Calculated properties

Ba8RhIr2 (C2/m, No. 12), Ir-193 Moessbauer spectrometry; r²SCAN+rVV10; Ir Mössbauer isomer shift with respect to iridium metal: 3.11 mm/s
CaBi2S4 (Pnma, No. 62); r²SCAN+rVV10; slope of Eg versus pressure: 15.4 meV/GPa; calculated band gap volume deformation potential: -0.82 eV; calculated slope of the minimum direct gap vs. ln(V/V0): -1.16 eV; B: 53.4 GPa